Simulation summary

Calculations on ZrCuGe (P63/mmc) with r2SCAN yield a lattice parameter a of 4.092 angstrom, a c-axis length of 6.757 angstrom, a calculated density of 7.708 g/cm³ and an average nearest-neighbour interatomic distance of 2.543 angstrom.